{"compound": "Cs4NaSnWO3F9", "space_group": "P21/m", "method": "r2SCAN meta-GGA", "magnetic moment per atom [μ_B/atom]": 0.00}